First-principles data

the gas-phase ligand exchange SiHCl3 + SiH3N(CH3)2 → SiHCl2N(CH3)2 + SiH3Cl | ωB97M-V//ωB97X-D3(BJ) (remark: not checked against measurements) | Δ$_r$H(298 K): -25.6 kJ/mol | Gibbs free energy of reaction at 100 °C and 1 bar: -25.0 kJ/mol | Gibbs free energy of reaction at 200 °C and 1 bar: -24.4 kJ/mol | Gibbs free energy of reaction at 300 °C and 1 bar: -23.6 kJ/mol | Gibbs free energy of reaction at 400 °C and 1 bar: -22.8 kJ/mol
amorphous InGaZnO_x (In/Ga/Zn molar ratio 1/1/4), O atom (bonded to 4 Zn; 3.43 Å from the defect) at interstitial H (charge +1; as a hydroxyl; nearest metals Zn at 2.3 Å, Zn at 2.4 Å, Zn at 2.4 Å, In at 2.5 Å and Zn at 2.6 Å) | LAK on r2SCAN geometries (remark: such values missed their lab check; a learned potential made the glass; includes a lasting rearrangement of the glass) | ¹⁷O quadrupole coupling constant (C_Q): 2.13 MHz
a vacancy of Sn in free-standing monolayer 1T-SnS2 | dielectric-dependent range-separated hybrid r2SCAN (remark: the same atoms are lower as another defect; such values missed their lab check) | (+2/0) CTL above the VBM: 1.13 eV | (+2/0) CTL below the CBM: 2.46 eV | (+2/0) charge transition level relative to the vacuum level: -6.90 eV
zinc-blende SiGe in F$\bar{4}$3m, complex formed by a P substitutional on Ge and a missing Si atom, an ordered alloy, charge 0, spin 1/2, about Cs symmetry, nucleus: Si with 4 Ge at 2.40 to 2.41 Å, 6.1 Å from the atom with the most spin, mean of 2 alike | HSE06 | spin density integrated over the atom's Voronoi cell: 0.019 electrons | s contribution to the site's PAW-sphere spin magnetisation: 0.001 electrons | p-orbital spin population in the atom's PAW sphere: 0.007 electrons
clean m-HfO$_2$(001), etch step F2(g) → F (on 1 Hf and 1 O) + F (on 2 Hf) (F2 breaking its F-F bond), surface area of 1.06 nm² per cell | r2SCAN+rVV10 (remark: not checked against measurements; the surface is metastable, as it has a lower form) | ΔE from the separated reactants to the product: -4.07 eV
amorphous InGaZnO_x (In/Ga/Zn molar ratio 1/3/6), Ga atom (bonded to 4 O; 3.14 Å from the defect) at interstitial H (charge +1; as a hydroxyl; nearest metals Ga at 2.4 Å, Zn at 2.4 Å, Ga at 2.6 Å, In at 2.9 Å and Ga at 3.1 Å) | LAK on r2SCAN geometries (remark: such values missed their lab check; a learned potential made the glass; the sign means little, as η is near 1) | C_Q (e²qQ/h) of ⁷¹Ga: 25.9 MHz
Si–N bond cleavage by aqueous OH⁻ in the silicon nitride cluster model Si(OH)3-NHSi(OH)3, plus 3 explicit H2O, etchant conc. 1 M, proceeding associatively | LC-ωPBE-D3(BJ)/SMD//B3LYP-D4 (remark: this method missed its lab check) | Gibbs free energy of association of the separated reactants into the reactant complex at 25 °C: -9.5 kJ/mol | ΔG‡(TS1) vs. separated reactants (Si–O formation + H transfer, 25 °C): 36.7 kJ/mol | relative Gibbs energy of intermediate 1 (adduct, 25 °C, separated reactants = 0): 9.6 kJ/mol | ΔG of TS2 vs. separated reactants (H transfer, 25 °C): 34.3 kJ/mol | ΔG of the second intermediate vs. separated reactants (adduct, 25 °C): -7.6 kJ/mol | ΔG(TS3, Si–N cleavage) vs. separated reactants at 25 °C: -3.5 kJ/mol
Al substituting for Si at the (011) twin boundary in C54 TiSi2, one solute atom per 1.13 nm², with a the shortest axis and c the longest | RPBE (remark: not checked against measurements; the fracture surfaces are metastable) | change in Griffith work of interfacial separation per solute atom (Rice-Wang, negative if embrittling), solute at the energetically preferred site on either fracture surface: -0.24 eV
carborundum (SiC) in P6$_3$mc, V_C at the Si-core 30° Shockley partial dislocation on the basal plane, 4H polytype, Burgers vector 1/3⟨1-100⟩, line along ⟨11-20⟩, glide plane (0001), core structure: glide set, with its core atoms paired along the line, one defect per 12.3 Å of line | dielectric-dependent r2SCAN hybrid on r2SCAN geometries (remark: the same calculation in r2SCAN missed its lab check in Si) | binding energy to the dislocation (positive = attractive) for a mid-gap Fermi level, charge state 0 at the core and +2 in the bulk: 2.18 eV
2H-MoSe2 in P63/mmc, Na on Mo's site, with the pure elements as reservoirs | r2SCAN+rVV10 with HSE06 band edges (remark: not checked against measurements) | defect formation enthalpy with the Fermi energy at midgap: 4.30 eV | most stable charge state with the Fermi level at midgap: -1 e
otherwise H-passivated Si(001)-(2×1) surface, band of the umbrella of SiH3 bonded to Ge (one mode per cell) at the reacting site after the step SiH4(g) → SiH3* + H* (at the two atoms of one dimer (bare Si and bare Ge)), in-plane cell area of 2.4 nm² | r2SCAN+rVV10 (remark: not checked against measurements; this method's intensities are noisy on Si and Ge, and weak ones by twofold or more; the product may have lower forms) | IR intensity per cell with the field normal to the surface: 130 km/mol
interstitially incorporated Co in amorphous Al$_2$O$_3$, charge +2 e, most stable site in each amorphous cell, cell-averaged | r2SCAN (remark: a learned potential made the glass) | atoms-in-molecules (AIM) charge on Co: 1.32 e | net spin moment: 3 μB
amorphous InGaZnO4 of low density (4.75 g/cm³), O atom (bonded to 2 In and 1 Zn; 3.95 Å from the defect) at interstitial H (charge -1; as a hydroxyl; nearest metals Ga at 2.4 Å, Zn at 2.7 Å, In at 2.7 Å, In at 2.9 Å and Ga at 2.9 Å) | LAK on r2SCAN geometries (remark: such values missed their lab check; a learned potential made the glass; it may ionize in a larger cell; metals trap two of the electrons, and in HSE06 such forms are almost never as stable as charge +1) | ¹⁷O quadrupole coupling constant (C_Q): 4.06 MHz
single Mo adatom on one layer of pseudomorphic Ir on Ru(0001) | RPBE (remark: not checked against measurements; the added element's arrangement is assumed) | hopping barrier along the easiest diffusion direction: 0.591 eV
SiO* → O* + Si* on Al-terminated θ-CuAl$_2$(001) | rev-vdW-DF2 (remark: this method missed its lab check) | activation energy from the adsorbed reactant: 0.48 eV | transition-state energy relative to the gas-phase reactant: -2.16 eV
one N$_2$ molecule on freestanding N-doped porous graphene (pore of one missing six-atom ring, 6 substitutional N atoms at the rim) | r2SCAN+rVV10 (remark: r2SCAN+rVV10 missed its lab check on the few such cases measured) | energy at the top of the permeation barrier, measured from the gas-phase level: 0.31 eV | adsorption energy (in its physisorption well on the way in, negative if bound): -0.176 eV | adsorption energy (in its physisorption well on the way out, negative if bound): -0.104 eV | barrier to pass through the sheet from its deepest physisorption well: 0.48 eV
5-layer stack of H-MoTe2 in AbA BcB AbA BcB AbA stacking, registry given bottom first, anions in caps | HSE06 on r2SCAN+rVV10 geometries (remark: not checked against measurements) | zone-center VBM energy with the top-side vacuum level set to zero: -5.111 eV | layer 1 character of the valence-band maximum (bottom layer = 1): 5 % | layer 2 character of the valence-band maximum (bottom layer = 1): 27 % | layer 3 character of the valence-band maximum (bottom layer = 1): 36 % | layer 4 character of the valence-band maximum (bottom layer = 1): 27 % | layer 5 character of the valence-band maximum (bottom layer = 1): 5 %
lone Sr atom on a substrate-free pristine 1T-HfSe$_2$ single layer, adatom binding site, substrate supercell of 48 atoms | r2SCAN+rVV10 (remark: the spin state depends on the k-mesh) | absolute HOMO level on the vacuum scale, atom side: -3.72 eV | lowest unoccupied eigenvalue aligned to the electrostatic vacuum potential on the atom's side: -3.63 eV
the reactant complex of the gas-phase oxidative addition Rh(acac)(CO) + N2H4 → Rh(acac)(NH2)2(CO), singlet; acac: acetylacetonate | PW6B95-D3(BJ)//ωB97X-D3(BJ) (remark: not checked against measurements) | enthalpy at 298 K with respect to the infinitely separated reactants: -159.5 kJ/mol
wurtzite gallium mononitride, complex formed by a F substitutional on N and an O substitutional on N, charge state +1 | r2SCAN | q$_{Bader}$(Ga) for one atom 3.8 Å from the defect center: 1.66 e | average partial charge from Bader analysis of 2 nitrogen atoms 4.0 Å away from the defect center: -1.60 e | q$_{Bader}$(Ga) for one atom 4.4 Å from the defect center: 1.63 e | average partial charge from Bader analysis of 2 nitrogen atoms 4.4 Å away from the defect center: -1.61 e | q$_{Bader}$(Ga) for one atom 4.7 Å from the defect center: 1.63 e | q$_{Bader}$(N) for one atom 4.9 Å from the defect center: -1.61 e
*CH$_3$N(CH$_3$)CH$_2$CH$_2$NCH$_3$ → *CH$_3$N(CH$_3$)CH$_2$CHNCH$_3$ + *H on CoSi$_2$(111) (Si-terminated) | harmonic transition-state theory on rev-vdW-DF2 (remark: this method missed its lab check on barriers) | log10(k$_1$/s⁻¹), forward step, T = 200 °C: 4.5 | log10(k$_1$/s⁻¹), forward step, T = 300 °C: 6.1 | log10(k$_1$/s⁻¹), forward step, T = 400 °C: 7.2 | log10(k$_{rev}$/s⁻¹) at 300 °C, per site at unit coverages: 6.0
H interstitial near the amorphous SiO$_2$/amorphous InGaZnO$_4$ interface, distance to interface 2 = 0.6 Å, in a-SiO$_2$, CN(O) = 1 at q = +1, CN(Si) = 1 at q = -1, E$_F$ - E$_{VBM}$(a-InGaZnO$_4$) = 0, μ referenced to H$_2$ molecules | r2SCAN (remark: one site in one model; not checked against measurements) | formation energy (q = +1): -2.11 eV
zinc-blende aluminium arsenide in F$\bar{4}$3m, Ge substitutional on Al, charge +1, atom: Al with 4 As at 2.45 to 2.49 Å, 4.0 Å from the defect | r2SCAN | ground-state q$_{Bader}$(Al): 2.01 e | change in Al Bader charge relative to the perfect crystal: 0.00 e
interstitial Cl atom in a stack of amorphous Al$_2$O$_3$ between two Mo(110) electrodes, with 6.2 excess O atoms per nm², 2.2 Å from the terminating plane of the electrode at interface 1, density per area 8.9×10¹³ cm⁻² | PBEsol (remark: one site in one model; includes another atom's leaving its site) | number of electrons transferred from the defect to the electrode (Bader): -0.36 | Bader charge on Cl: -0.82 e